Computed values

When Al₄Si₃O₁₂ (space group I-42d) is calculated with HSE06, the formation energy is -3.02 eV per atom.
When Bi₃Mg₂Sb₃O₁₄ (space group P1) is calculated with r²SCAN, the volume is 13.0 Å³ per atom.
When Ta₃N (space group R-3c) is calculated with r²SCAN, the formation energy is -0.71 eV per atom.
We ran PBEsol on Nb5Ga2Si (space group I4/mcm) and found that its density is 8.05 g/cm³, its energy above competing phases is 32 meV/atom and its states at Fermi level is 0.48 per eV per atom.